Computed values

- MnBr₂ in P3̄m1, #164: r2SCAN+rVV10 exfoliation energy 12.72 meV/Å²
- Mg2In2Se5 in P-3m1: r2SCAN+rVV10 exfoliation energy 15.9 meV/Å², depth of a free layer's highest filled level below the vacuum's 5.514 eV, net moment of a free layer 0 μB per nm², calculated excess of a free layer's least direct gap over its band gap 0.00 eV, calculated excess of a free layer's band gap over the crystal's 0.33 eV
- Bi2AsSe2 in C2/m: r2SCAN+D4 exfoliation energy 33.4 meV/Å²
- LiSb₂Te₄ in R3̄m, #166: r2SCAN+D4 exfoliation energy 18.0 meV/Å², exfoliation energy without the dispersion term 6.4 meV/Å²